Computed values

melt-quenched amorphous Ca16.3B12.2Si12.2O59.2; r2SCAN with HSE06's shift (remark: a learned potential made the glass); calculated Tauc gap: 6.52 eV; index of refraction at 633 nm: 1.613
amorphous Zr51Bi30Ti19 oxide; r2SCAN with HSE06's shift (remark: a learned potential made the glass); calculated Tauc gap: 3.81 eV; index of refraction at 633 nm: 2.300
melt-quenched amorphous Si19.3La14.3Ti2.1O64.3; r2SCAN with HSE06's shift (remark: a learned potential made the glass); calculated Tauc gap: 5.29 eV; index of refraction at 633 nm: 1.799
melt-quenched amorphous Si21.7Ge9.1Y3O66.2; r2SCAN with HSE06's shift (remark: a learned potential made the glass); calculated Tauc gap: 5.90 eV; index of refraction at 633 nm: 1.577
melt-quenched amorphous Si26.1Al8.7O65.2; r2SCAN with HSE06's shift (remark: a learned potential made the glass); calculated Tauc gap: 6.78 eV; index of refraction at 633 nm: 1.490
melt-quenched amorphous GeSbSe (atomic ratio Ge:Sb:Se = 6:32:62); r2SCAN with HSE06's shift (remark: a learned potential made the glass; this method failed a lab check: Tauc gap, between like materials); calculated Tauc gap: 1.57 eV
melt-quenched amorphous La22.6Zr15O59.3N3.1; r2SCAN with HSE06's shift (remark: a learned potential made the glass); calculated Tauc gap: 4.30 eV; index of refraction at 633 nm: 2.134
melt-quenched amorphous SbPTe (atomic ratio Sb:P:Te = 55:15:30); r2SCAN with HSE06's shift (remark: a learned potential made the glass; this method failed a lab check: Tauc gap, between like materials); calculated Tauc gap: 0.231 eV